Simulation summary

| Compound | Symmetry | Case | Method | Remark | Result |
|---|---|---|---|---|---|
| wurtzite-type GaN with magnesium substituted on 6.25% and tungsten on 2.08% of the cation sites | - | stress-free, one quasi-random Ga44Mg3WN48 cell, single domain | DFT-LDA | not checked against measurements | C11 343 GPa; C12 135 GPa; C13 100 GPa; C33 367 GPa; C44 90 GPa |
| amorphous Si3N4 with one added Zn atom | - | charge +2, Fermi level at mid-gap, mean over cells' lowest sites | r²SCAN+rVV10 on r²SCAN geometries | not checked against measurements; a learned potential made the glass; the guest binds to a flaw of the glass in some cells | solution energy with respect to elemental bulk Zn 1.36 eV; solution energy relative to a free zinc atom -0.33 eV |
| CH3NCH2* on Si-terminated NbSi2(10-12) | - | - | optB88-vdW//rev-vdW-DF2 | the same calculation in rev-vdW-DF2 missed its lab check on binding energies | G_ads (harmonic), 10 Pa, 200 °C -0.43 eV; G_ads (harmonic), 10 Pa, 300 °C -0.15 eV; G_ads (harmonic), 10 Pa, 400 °C 0.13 eV |
| wurtzite gallium nitride | - | Zn(Ga), charge -1, no free-carrier scattering, 1e20 defects/cm³ | PBEsol (partly with r²SCAN force constants) + T-matrix and Boltzmann transport | the same calculation in r2SCAN missed its lab check on dopants that give free carriers | mean phonon-defect scattering rate τ⁻¹ at 1 THz from the mass perturbation V_M alone 0.00019 ns⁻¹; mean phonon-defect scattering rate τ⁻¹ at 1.5 THz from the mass perturbation V_M alone 0.0010 ns⁻¹; mean phonon-defect scattering rate τ⁻¹ at 2 THz from the mass perturbation V_M alone 0.0034 ns⁻¹; mean phonon-defect scattering rate τ⁻¹ at 3 THz from the mass perturbation V_M alone 0.021 ns⁻¹; mean phonon-defect scattering rate τ⁻¹ at 4 THz from the mass perturbation V_M alone 0.13 ns⁻¹; mean phonon-defect scattering rate τ⁻¹ at 6 THz from the mass perturbation V_M alone 0.57 ns⁻¹ |
| copper | #225 | (11 -1 1) surface plane, unreconstructed, vicinal to (100) | RPBE on rescaled PBEsol geometries | not checked against measurements | surface formation energy 1.27 J/m2 |
| reaction 1/2 [Cu(iPr-amd)]2(g) + 3/2 [AlI3]2(g) + 11/2 H2(g) → CuAl2(s) + AlH2(iPr-amd)(g) + 9 HI(g) | - | iPr-amd: N,N'-diisopropylacetamidinate | RPBE//rev-vdW-DF2 | this method missed its lab check, putting depositions too far uphill | electronic reaction energy ΔE_r 7.36 eV; Δ_rG at 200 °C, p_i = 1 bar for every gas 4.92 eV; Δ_rG at 300 °C, p_i = 1 bar for every gas 4.48 eV; Δ_rG at 400 °C, p_i = 1 bar for every gas 4.05 eV |
| wurtzite zinc oxide | - | Se(O), neutral, averaged over directions | r²SCAN + T-matrix and Boltzmann transport | this method missed its lab check | concentration of defects at which the phonon thermal conductivity at 300 K falls by 10% 1.3e+19 cm^-3; concentration of defects at which the phonon thermal conductivity at 300 K falls by 50% 2.6e+20 cm^-3 |
| adlayer of N(CH3)2 on the Si-terminated (111) surface of C54 TiSi2 | - | 1.36 nm² cell | RPBE//rev-vdW-DF2 | not checked against measurements; the surface itself rearranges | average formation energy per adsorbate at a coverage of 5.9 nm⁻², relative to gas-phase CH4, NH3 and H2 2.89 eV |
| fcc Ir | Fm-3m | Re on Ir's site | GGA-PBEsol | this method missed its lab check | one third of the trace of the isotropic elastic dipole tensor, Tr(P)/3 (positive if the defect expands the lattice) 0.8 eV |
| iron | #229 | C(i), ferromagnetic, most stable site, C next to 6 Fe | RPBE | rough, from a coarse k-mesh | Ω_rel 11.1 Å3 |
| amorphous InGaZnO4 quenched at 3 K/ps | - | Ga atom (neighbours O at 1.80, 1.81 and 1.88 Å; H at 1.61 Å; nearest metal Ga at 3.01 Å; 1.61 Å from the defect) at an O vacancy holding one H (charge +1; as H on metal; the missing O was bonded to 2 In and 1 Ga; nearest metals Ga at 1.8 Å, In at 2.0 Å, In at 2.4 Å, Zn at 3.2 Å and Zn at 3.3 Å) | r2SCAN meta-GGA | such values missed their lab check; a learned potential made the glass | NQCC C_Q for Ga-71 -16.3 MHz; quadrupolar asymmetry parameter η_Q 0.47 |
| one K atom on free-standing monolayer 1T-HfS2 with one S vacancy in the upper face | - | - | HSE06+rVV10 on r²SCAN+rVV10 geometries | the same calculation in r2SCAN+rVV10 missed its lab check; a site away from the opening is lower | E_b at the lowest-energy site, relative to the free atom (positive = bound) 2.50 eV; most favorable site energy, adatom on the perfect sheet as reference 0.16 eV |
| α-alumina | #167 | As(Al), charge -1, spin 1/2, about C3 symmetry, nucleus: O with 3 Al at 1.82 to 1.92 Å and 1 As at 1.98 Å, 1.98 Å from the atom with the most spin, mean of 3 alike | HSE06 hybrid DFT | - | smallest-magnitude principal value of the ¹⁷O hyperfine tensor -6.45 MHz; principal component of A(¹⁷O) with the second-largest magnitude 7.33 MHz; ¹⁷O A-tensor eigenvalue of largest magnitude 9.36 MHz; A_iso^core(¹⁷O) 2.46 MHz |
| gas-phase reaction SiI4 + H2O → SiI3(OH) + HI | - | - | transition-state theory on ωB97M(2)//PBE0-D3(BJ) | not checked against measurements; the barrier from the reactants' complex may be much higher | log10 k_eff (s⁻¹) per molecule at 100 Pa co-reactant pressure and 200 °C -6.1; log10 k_eff (s⁻¹) per molecule at 100 Pa co-reactant pressure and 300 °C -4.4; log10 k_eff (s⁻¹) per molecule at 100 Pa co-reactant pressure and 400 °C -3.3 |
| Li2IrIn | #216 | r2SCAN structure | LAK + Boltzmann transport with a constant mean free path | the same calculation in r2SCAN missed its lab check; the mean Hall coefficient's sign depends on the scattering that is assumed | weak-field ordinary Hall coefficient at 295 K -0.568 ×10⁻¹⁰ m³/C |
| polar orthorhombic (Pca21) Hf0.5Zr0.5O2 with Al on 6.25% of the cation sites and compensating vacancies on 1.56% of the O sites | - | (001) film at 0% biaxial strain, one quasi-random Hf15Zr15Al2O63 cell, single domain, axis 1 the long one and 3 along the polarization as counted from fluorite | r²SCAN+rVV10 | - | clamped-ion contribution to the piezoelectric constant e33 0.56 C/m²; internal-strain contribution to the piezoelectric constant e33 -1.93 C/m²; clamped-ion elastic stiffness C33 448 GPa |
| oxygen vacancy in TiN(001)/m-ZrO2(010)/TiN(001) stack with oxygen content raised by 5.5 atoms per nm² | - | 7.1 Å from the electrode's outer plane at interface 2, in the monoclinic ZrO2, at a site bonded to 4 Zr, 9.2×10¹³ per cm² | r2SCAN meta-GGA | one site in one model; not checked against measurements | formation energy with E_F at the electrode Fermi level, relative to O2 molecules 6.34 eV; scavenging energy to move this site's O into the electrode (negative if favourable), on an inner site of the electrode's N, which is pushed towards the interface or into it 5.48 eV; energy to transfer this site's O onto an already vacant N site of the electrode (negative if energetically favourable) 1.49 eV; E(O moved to nearer interface) − E(O at this site) 4.48 eV |
| adsorbed CH3C on the (10-11) surface of ruthenium | - | 0.93 nm² cell | rev-vdW-DF2 | - | Φ at 1.1 adsorbates per nm² 4.84 eV; q_Bader per adsorbate (average, 1.1 nm⁻²) -0.51 e; Φ at 3.2 adsorbates per nm² 4.31 eV; q_Bader per adsorbate (average, 3.2 nm⁻²) -0.54 e; Φ at 4.3 adsorbates per nm² 4.12 eV; q_Bader per adsorbate (average, 4.3 nm⁻²) -0.53 e |
| B1 magnesium oxide | - | S(O), neutral | PBEsol (partly with r²SCAN force constants) + T-matrix | not checked against measurements | resonance frequency for phonon scattering 6.6 THz |
| Al(N(CH3)2)F2* on Al/Ni-terminated NiAl(110) | - | - | r²SCAN+rVV10//rev-vdW-DF2 | the same calculation in rev-vdW-DF2 missed its lab check on binding energies | G_ads (harmonic), 10 Pa, 200 °C -1.16 eV; G_ads (harmonic), 10 Pa, 300 °C -0.87 eV; G_ads (harmonic), 10 Pa, 400 °C -0.59 eV |
| gas-phase reaction SiMe(OMe)3 + H2O → SiMe(OH)(OMe)2 + MeOH | - | - | r²SCAN-D4//PBE0-D3(BJ) | not checked against measurements | 298 K reaction enthalpy 0.6 kJ/mol |
| Mo substituting for Rh at the Σ5 (310)[001] symmetric tilt grain boundary in CsCl-type RhAl | - | one solute atom per 0.84 nm² | GGA-PBEsol | not checked against measurements | Rice-Wang change in work of separation per solute atom, solute left in its as-cleaved position (negative if embrittling) 1.39 eV |
| indium antimonide | #216 | intrinsic SF on (111), under 2% compressive biaxial strain in the plane, repeated every 54 Å | HSE06 on r²SCAN geometries | not checked against measurements; a shift away from the gap comes only from the repetition | theoretical band gap reduction 0.002 eV; VBM shift relative to the perfect crystal 0.011 eV; conduction band offset relative to the perfect crystal (positive upward) 0.009 eV |
| gas-phase reaction Ge2H6 → GeH3 + GeH3 | - | - | ωB97M(2)//PBE0-D3(BJ) | - | BDE at 298 K 293.4 kJ/mol |